With r2SCAN meta-GGA, we obtain for LiEuYSe3 (C2/m) a largest spin moment within a sphere of 6.84 μB.
Calculations on RbEuBeF6 (P21/m) with r2SCAN meta-GGA yield a field gradient Vzz (Rb) of 1.52 ×10²¹ V/m², a field gradient's asymmetry (Rb) of 0.40, a quadrupole coupling size (Rb) of 4.89 MHz, a highest NQR line (Rb) of 2.51 MHz, a field gradient Vzz (Be) of 0.064 ×10²¹ V/m² and a field gradient's asymmetry (Be) of 0.92.
With r2SCAN meta-GGA, we obtain for Hf4Zn3Ga (Pmm2) a states at the Fermi level of 0.68 per eV per atom.
Calculations on CaLaPt8B2 (P6/mmm) with r2SCAN meta-GGA yield a mean Bader basin volume (Ca) of 12.3 Å³, a mean Bader basin volume (La) of 20.7 Å³, a mean Bader basin volume (Pt) of 18.9 Å³ and a mean Bader basin volume (B) of 6.2 Å³.
With r2SCAN+rVV10, we obtain for Tl3Ba2US6 (C2/m) a field gradient Vzz (Ba) of 7.23 ×10²¹ V/m², a field gradient's asymmetry (Ba) of 0.35, a quadrupole coupling size (Ba) of 41.2 MHz and a highest NQR line (Ba) of 21.0 MHz.
With r2SCAN meta-GGA, we obtain for Mn2CrGe (F-43m) a shear modulus of 25.8 GPa, a Young's modulus of 71.1 GPa, a Poisson ratio of 0.38, a density of 6.66 g/cm³, a hydrostatic bulk modulus of 95.7 GPa and a universal anisotropy index of 36.
Calculations on Pt4Cu2In2B (I4/mmm) with r2SCAN meta-GGA yield an absorption of a small sphere in water (400 to 700 nm) of 18 μm²/μm³ and an absorption of a small sphere in water (700 to 1350 nm) of 7.4 μm²/μm³.
With r2SCAN meta-GGA, we obtain for Pd8Ga2Al (Immm) a permittivity at 633 nm (ε1) of -5.8 and a permittivity at 633 nm (ε2) of 21.